Calculations on CdHg2Zn2S5 [I-4m2, No. 119] (lattice parameters set to CdHg2Zn2Se5 values) with DFT-PBEsol yield a lowest optical phonon at the zone centre (negative if imaginary) of 25.33 cm⁻¹. With DFT (r2SCAN), we obtain for sodium zinc arsenate (NaZnAsO4) [I-4, No. 82] (-2% [100] uniaxial strain) an energy relative to the unstrained cell of 0.596 meV/atom and a uniaxial stress, positive in tension of -0.663 GPa. Calculations on AgCu2Sn2 [P-6m2, No. 187] with DFT (r2SCAN) yield a formation energy of 0.3 eV/atom. Calculations on Ir2Co4AlGa5 [I4/mmm, No. 139] with optB86b-vdW yield a magnetic moment of 0.1 μB/atom. Calculations on InBiO2 [R-3m, No. 166] with RPA@r2SCAN yield a formation energy of -1.4 eV/atom. With DFT (r2SCAN), we obtain for NaCaTeI [R3m, No. 160] a hole mass (harmonic mean over directions) of 0.787 m_e. With DFT (r2SCAN), we obtain for GaAlAsSb [R3m, No. 160] ((0001)-plane biaxial strain: -1%) a lattice constant a of 4.155 Å, a lattice constant c of 20.65 Å, a density of 4.734 g/cm³, a mean distance to the nearest neighbour of 2.509 Å, a shortest distance from Al to its first shell of neighbours of 2.457 Å and a longest distance from Al to its first shell of neighbours of 2.600 Å. Calculations on titanium ditelluride (TiTe2) [Fd-3m, No. 227] with BLYP yield a density of states within about 0.4 eV of the Fermi level of 0.639 states/eV per atom. Calculations on Rh2ZnIn [P4/mmm, No. 123] with r2SCAN+SOC yield a theoretical band gap of 0.0 eV. Calculations on Ca3PCl3 [Pm, No. 6] (lattice parameters set to Cd3PCl3 values) with DFT (r2SCAN) yield a lowest optical phonon at the zone centre (negative if imaginary) of 31.25 cm⁻¹, a mean electronic relative permittivity of 3.425 and a long-wavelength refractive index (mean over directions) of 1.851. Calculations on β-hafnium molybdate [C2/c, No. 15] ((001)-plane biaxial strain: +1%) with hybrid DFT (HSE06) yield a longest distance from Hf to its first shell of neighbours of 2.335 Å and a strain normal to the (001) plane of -0.731 %. Calculations on Sc3S4 [I4/mmm, No. 139] ((100)-plane biaxial strain: +1.6%) with r2SCAN+D3(BJ) yield a density of states within about 0.2 eV of the Fermi level of 0.277 states/eV per atom, an energy relative to the unstrained cell of 6.867 meV/atom and a mean in-plane stress, positive in tension of 3.390 GPa.